Computed values

| Formula | Method | Refractive index in HSE06 | Birefringence in HSE06 |
|---|---|---|---|
| pyrochlore Gd2Sn2O7 | HSE06, on the structure from r2SCAN, of the electrons alone, at long wavelengths | 1.984 | 0.000 |